DFT results

1. additional rhodium atom in the amorphous Na2Si2O5 matrix, charge +1, mean over cells' lowest sites: r2SCAN (remark: a learned potential made the glass) Bader charge of Rh 0.46 e, net spin moment 0.0 μB
2. ruthenium aluminide (RuAl) (space group No. 221), rhodium atom occupying an aluminum lattice site: r2SCAN Bader charge of Rh -0.25 e, magnetic moment of Rh 0.43 μB, shortest Rh-Ru distance 2.60 Å, shortest Rh-Al distance 2.98 Å
3. Ni3Si (space group Pm-3m), Rh migration by the vacancy mechanism, on Ni's site, paired with a vacancy of Ni: r2SCAN Bader charge of Rh (at the transition state) -0.61 e, magnetic moment of Rh (at the transition state) 0.08 μB, relaxation volume (at the transition state) 3.5 Å³, shortest Rh-Si distance (at the transition state) 2.47 Å, shortest Rh-Ni distance (at the transition state) 2.47 Å
4. extra Rh atom in densified amorphous SiO2, charge +2, mean over cells' lowest sites: r2SCAN (remark: the glass is a bond-switching model) Bader charge of Rh 1.21 e, net spin moment 2 μB
5. an extra Rh atom in amorphous HfAl2O5, charge 0, mean over cells' lowest sites: r2SCAN (remark: a learned potential made the glass) Bader charge of Rh 0.05 e, net spin moment 1 μB
6. Ta4N3 (space group I4/mmm), Rh on N's site, vacancy-ordered rock-salt structure, the lowest of the inequivalent sites: r2SCAN Bader charge of Rh -1.65 e, magnetic moment of Rh 0 μB, relaxation volume 14.9 Å³, shortest Rh-Ta distance 2.38 Å
7. bare Rh(111), surface Rh atom (bonded to H and 9 Rh, and to Si of the adsorbate; 0.1 Å above the adsorbate-free surface's top heavy atom; one of 3 alike) beside reacted SiH3(NEt2) (split into C4H10NSi (on Rh) and 3 × H (on Rh)), coverage 1.01 per nm²: r2SCAN on r2SCAN+rVV10 geometries (remark: other products may be lower) Bader charge of Rh (ground state) -0.31 e, Bader charge of Rh (with the core hole, counting its charge) -0.35 e
8. titanium carbide (TiC) (space group No. 225), rhodium atom occupying a titanium lattice site: r2SCAN Bader charge of Rh 0.59 e, magnetic moment of Rh 0 μB, relaxation volume -0.6 Å³, shortest Rh-C distance 2.19 Å